DFT results

According to r2SCAN+rVV10, amorphous Zr0.51Bi0.49O1.755 (remark: a learned potential made the glass; this method failed its lab check; its conductivities tend to be low) has a thermal conductivity (Allen-Feldman, 100 K) of 0.326 W/(m K), a thermal conductivity (Allen-Feldman, 150 K) of 0.453 W/(m K), a thermal conductivity (Allen-Feldman, 200 K) of 0.546 W/(m K), a thermal conductivity (Allen-Feldman, 250 K) of 0.610 W/(m K), a thermal conductivity (Allen-Feldman, 400 K) of 0.708 W/(m K) and a thermal conductivity (Allen-Feldman, 500 K) of 0.737 W/(m K).

At the HSE06 level, interstitial Ti in amorphous La2O3 (mean over sites) (remark: this method failed its lab check; a learned potential made the glass) shows a (+/0) CTL above the VBM of 4.10 eV, a (+/0) CTL below the CBM of 0.68 eV, a (4+/2+) CTL above the VBM of 3.52 eV, a (4+/2+) CTL below the CBM of 1.26 eV, a (3+/+) CTL above the VBM of 3.86 eV and a (3+/+) CTL below the CBM of 0.92 eV.

According to HSE06, amorphous Si42Al29Ta29 oxynitride with 29% N (remark: a learned potential made the glass) has a calculated Eg (with band tails) of 3.554 eV.

According to r2SCAN with HSE06's shift, amorphous Zn0.76In0.16Sn0.08Ox (remark: a learned potential made the glass) has a refractive index at 633 nm of 2.138.